| Formula | Case | Functional | Remark | Result |
|---|---|---|---|---|
| β-phase Si3N4 (0001) surface functionalized with chlorine at 6.0 atoms/nm² and NH at 6.0 groups/nm² | etch step (*N)2(*NH)SiCl + HCl(g) → (*N)2SiCl2···*NH2 (HCl adding across the Si-N back bond (to *NH)), simulation cell of 1.50 nm² | RPBE//r2SCAN+rVV10 | r2SCAN+rVV10 missed its lab check on barriers | activation barrier (from the adsorbed state) 2.44 eV; transition-state energy (relative to the separated reactants) 2.48 eV; reverse barrier 0.03 eV; overall barrier (largest rise from any state to a later one) 2.48 eV |
| α-cristobalite SiO2(101) with 4.9 F atoms per nm² | etch step (*O)SiF3 + CH3F(g) → *OCH3 + SiF4(g) (CH3F breaking the last Si-O back bond; once the site has reacted with 2 HF), surface area of 1.63 nm² per cell | ωB97M-V//r2SCAN+rVV10 with a CCSD(T) cluster correction | r2SCAN+rVV10 missed its lab check on barriers | activation barrier (from the adsorbed state) 3.04 eV; transition-state energy (relative to the separated reactants) 2.63 eV; reverse barrier (from the adsorbed products) 3.09 eV; overall barrier (largest rise from any state to a later one, desorption included) 3.04 eV |
| bare Cu(111) slab | reaction AcOH → C2H3O2* + H* (by C-H scission; AcOH = acetic acid), A = 0.88 nm² per cell | RPBE//r2SCAN+rVV10 | r2SCAN+rVV10 missed its lab check on barriers | activation barrier (from the adsorbed state) 1.73 eV; transition-state energy (relative to the separated reactants) 1.86 eV |
| bare α-Al2O3(0001) | ligand transfer O* + CCl4 → O-CCl3* + Cl*, which hands Cl to a top Al atom (originally bonded to 3 O), 1.37 nm² cell | rev-vdW-DF2//r2SCAN+rVV10 | not checked against measurements; the saddle may be that of another motion | activation barrier (from the adsorbed state) 0.41 eV; transition-state energy (relative to the separated reactants) -0.22 eV; overall barrier (largest rise from any state to a later one) 0.41 eV |
| clean Si(001)-(2×1) surface | reaction SiHCl3(g) → SiCl3* + H* (dissociative adsorption; SiCl3 goes to the Ge atom and H to the Si atom) at the two atoms of one dimer (bare Si and bare Ge), A = 2.36 nm² per surface cell | RPBE//r2SCAN+rVV10 | r2SCAN+rVV10 missed its lab check on barriers | activation barrier (from the adsorbed state) 0.49 eV; transition-state energy (relative to the separated reactants) 0.70 eV; reverse barrier 1.86 eV; overall barrier (largest rise from any state to a later one) 0.70 eV |
| amorphous InGaZnO4 | reaction Zn-O + H2O → Zn-OH + H-O of one molecule with one Zn-O bond, at one 1.89 Å bond picked as typical, with the attacked Zn bonded to 4 O, and the leaving O to 2 Ga and 1 Zn at angles of 114° and 128° to the bond | r2SCAN on r2SCAN+rVV10 geometries | barely checked against measurements; a learned potential made the glass; other bonds change too; probably about 0.2 eV too low, to judge by coupled cluster on molecules; the search is unsure in glasses with a metal; includes the molecule's move from another atom, where it may react more easily; the attacked bond doesn't fully break | activation barrier (from the molecule's lowest state beside the bond) 1.28 eV |
| H/Si(100)-(2×1) at one H per dimer atom | reaction Si-H* + GeH4 → Si-GeH3* + H2, A = 1.18 nm² per cell | rev-vdW-DF2//r2SCAN+rVV10 | r2SCAN+rVV10 missed its lab check on barriers; a lower path may exist | activation barrier (from the adsorbed state) 2.14 eV; transition-state energy (relative to the separated reactants) 1.94 eV |
| bare bixbyite In2O3(111) | reaction Hf(NMe2)4 → Hf(NMe2)3* + NMe2* (dissociative adsorption), A = 1.78 nm² per surface cell | RPBE//r2SCAN+rVV10 | r2SCAN+rVV10 missed its lab check on barriers; a higher saddle may lie on the way; the saddle covers only a later part of the step | activation barrier (from the adsorbed state) 0.34 eV; transition-state energy (relative to the separated reactants) 0.46 eV; overall barrier (largest rise from any state to a later one) 0.46 eV |
| amorphous HfO2 with 6.7 OH per 100 Å² of surface | reaction APTES → Si(OEt)2(C3H8N)* + OEt* (with further changes of bonds; APTES = (3-aminopropyl)triethoxysilane), A = 1.19 nm² per cell | optB88-vdW//r2SCAN+rVV10 | r2SCAN+rVV10 missed its lab check on barriers; a lower path may exist; one patch of a glass that a learned potential made | activation barrier (from the adsorbed state) 0.87 eV; transition-state energy (relative to the separated reactants) -1.29 eV |
| hydroxylated m-ZrO2(-111) slab carrying 4.5 bridging OH per nm² | reaction MoOCl4 → MoOCl3* + Cl*, A = 1.33 nm² per cell | optB88-vdW//r2SCAN+rVV10 | r2SCAN+rVV10 missed its lab check on barriers; includes a rearrangement of the surface | activation barrier (from the adsorbed state) 0.75 eV |
| Cl-passivated Ge(111) | reaction GeH4(g) + Cl* → H* + GeH3Cl(g) (exchange with a surface group; the two bonds swap partners) at a surface Ge atom, A = 1.25 nm² per surface cell | RPBE//r2SCAN+rVV10 | not checked against measurements | activation barrier (from the adsorbed state) 2.22 eV; transition-state energy (relative to the separated reactants) 2.30 eV; reverse barrier (from the adsorbed products) 2.41 eV; overall barrier (largest rise from any state to a later one, desorption included) 2.30 eV |
| a-Si:H with 10 at.% H (H12Si108 model) | reaction Si-Si + H2 → Si-H + H-Si of one molecule with one Si-Si bond, at the bond with the lowest-energy activated complex found | r2SCAN+rVV10 | barely checked against measurements; a learned potential made the glass; probably about 0.2 eV too low, to judge by coupled cluster on molecules | activation barrier (from the molecule's lowest state beside the bond) 0.64 eV |
| bare tetragonal SrTiO3(001), SrO-ended | etch step CF4(g) → CF3 (on 1 O and 1 Sr) + F (on 4 Sr and 1 Ti) (CF4 breaking its C-F bond), 1.21 nm² cell | HSE06-D3(BJ)//r2SCAN+rVV10 | not checked against measurements | activation barrier (from the adsorbed state) 1.80 eV; transition-state energy (relative to the separated reactants) 1.53 eV; reverse barrier 4.77 eV; overall barrier (largest rise from any state to a later one) 1.80 eV |
| clean TiN(100) | reaction BuCCH → C6H9* + H* (by C-H scission, on the surface's metal atoms; BuCCH = 1-hexyne), A = 1.16 nm² per cell | rev-vdW-DF2//r2SCAN+rVV10 | r2SCAN+rVV10 missed its lab check on barriers | activation barrier (from the adsorbed state) 1.08 eV; transition-state energy (relative to the separated reactants) 0.30 eV |
| bare W(110) | reaction HfCp2Cl2 → Hf(C5H5)2Cl* + Cl* (HfCp2Cl2 = dichlorobis(cyclopentadienyl)hafnium) at a full inhibitor layer of acetic acid (bound by AcOH → C2H3O2* + ½ H2; 7.4 per nm²), less one molecule per cell,, 1.48 nm² cell | rev-vdW-DF2//r2SCAN+rVV10 | not checked against measurements; from a constrained structure, not a true saddle; its electronic state is in doubt; the inhibitors move aside, over an unknown barrier | activation barrier (from the adsorbed state) 2.03 eV |
| fluorinated wz-ZnO(10-10), 11.9 F nm⁻² | ligand transfer F* + In(CH3)3 → CH3* + InF(CH3)2, which hands CH3 to a top Zn atom (originally bonded to 4 F and 1 O), surface area of 1.34 nm² per cell | RPBE//r2SCAN+rVV10 | r2SCAN+rVV10 missed its lab check on barriers; a higher saddle may lie on the way; the barrier may be largely the molecule's release from another site; the surface is metastable, as it has a lower form | activation barrier (from the adsorbed state) 0.43 eV; transition-state energy (relative to the separated reactants) 0.71 eV; reverse barrier (from the adsorbed products) 0.93 eV; overall barrier (largest rise from any state to a later one, desorption included) 0.71 eV |
| H-covered 4H-SiC(000-1) with bilayer steps, apart from the reacting sites | reaction GeH4(g) → GeH3* + H* (dissociative adsorption) at two neighbouring atoms of a step's edge (bare Si and bare Si), A = 2.62 nm² per surface cell | rev-vdW-DF2//r2SCAN+rVV10 | r2SCAN+rVV10 missed its lab check on barriers; a barrierless path may exist; a spin crossing wasn't calculated; a structure isn't fully relaxed; its electronic state is in doubt | activation barrier (from the adsorbed state) -0.07 eV; transition-state energy (relative to the separated reactants) -0.32 eV; overall barrier (largest rise from any state to a later one) 0.00 eV |
| otherwise clean (110)-oriented In0.5Ga0.5As surface | reaction CH3* + H* → CH4(g) (recombinative desorption) at two bonded surface atoms (Ga-CH3 and As-H), A = 1.46 nm² per surface cell | r2SCAN+rVV10 | this method missed its lab check on barriers; a higher saddle may lie on the way; one random arrangement of the alloy | activation barrier 1.49 eV; reverse barrier (from the adsorbed products) 1.89 eV |
| bare Ru(0001) slab | reaction tBuCOOH → C5H9O2* + H* (by C-H scission; tBuCOOH = pivalic acid), A = 1.01 nm² per cell | r2SCAN+rVV10 | this method missed its lab check on barriers | activation barrier (from the adsorbed state) 0.87 eV; transition-state energy (relative to the separated reactants) -0.41 eV |
| OH-containing amorphous SiO2 (OH/Si molar ratio 1/6, cell composition Si36O75H6) | reaction Si-O + H2 → Si-H + H-O of one molecule with one Si-O bond, at the bond with the lowest-energy activated complex found | r2SCAN on r2SCAN+rVV10 geometries | barely checked against measurements; the glass is a bond-switching model; probably about 0.2 eV too low, to judge by coupled cluster on molecules | activation barrier (from the molecule's lowest state beside the bond) 2.15 eV |
| amorphous Ta2O5 with 4.7×10¹⁴ OH/cm² | reaction O-H* + Ti(OiPr)4 → O-Ti(OiPr)3* + iPrOH (first ligand exchange), A = 1.27 nm² per surface cell | RPBE//r2SCAN+rVV10 | r2SCAN+rVV10 missed its lab check on barriers; one patch of a glass that a learned potential made | activation barrier (from the adsorbed state) 0.64 eV; transition-state energy (relative to the separated reactants) 0.69 eV; reverse barrier (from the adsorbed products) 0.40 eV; overall barrier (largest rise from any state to a later one, desorption included) 0.69 eV |
| bare Pt(111) slab | reaction Mo(CO)6 → Mo(CO)5* + CO*, A = 1.07 nm² per cell | rev-vdW-DF2//r2SCAN+rVV10 | r2SCAN+rVV10 missed its lab check on barriers; a lower, reacted state exists; its electronic state is in doubt | activation barrier (from the adsorbed state) 0.09 eV |
| bare Mo(110) slab | reaction Mo(C6H6)2 → C12H11Mo* + H* (by C-H scission) at a full inhibitor layer of acetylacetone (enol) (bound by Hacac → C5H7O2* + ½ H2; 3.3 per nm²), A = 1.54 nm² per cell | rev-vdW-DF2//r2SCAN+rVV10 | not checked against measurements; a spectator ligand has slipped on or left its metal | activation barrier (from the adsorbed state) 3.34 eV |